With crystal optics for second-harmonic generation (r2SCAN's bands, shifted to HSE06's gap), we obtain for NaVN2 (I-42d) (wavelength: 1550) a Δn at 1550 nm of 0.218 and a shortest wavelength generated by phase-matched frequency doubling of 705 nm.
With crystal optics for second-harmonic generation (r2SCAN's bands, shifted to HSE06's gap), we obtain for ordered Na0.5Li0.5AlTe2 (I-4) (wavelength: 1550) a Δn at 1550 nm of 0.033 and a shortest wavelength generated by phase-matched frequency doubling of 1049 nm.
With crystal optics for second-harmonic generation (r2SCAN+rVV10's bands, shifted to HSE06's gap), we obtain for chalcopyrite LiInTe2 (wavelength: 1550) a Δn at 1550 nm of 0.076 and a shortest wavelength generated by phase-matched frequency doubling of 910 nm.